compound & space group & functional & result \\
\hline
Ni$_{4}$Sb$_{3}$S$_{5}$ & R3 & r²SCAN & mean density of states in a window of roughly ±0.4 eV centred on E$_{F}$ 0.512 states/eV per atom \\
PbRuO$_{3}$ & I4/mcm & GGA-PBEsol & crystallographic density D$_{x}$ 9.804 g/cc; mean nearest-neighbor separation 2.094 angstrom; cell length a 5.508 angstrom; cell length c 7.956 angstrom; mean distance d$_{avg}$ of the 12 nearest atoms from the Pb site 2.784 angstrom \\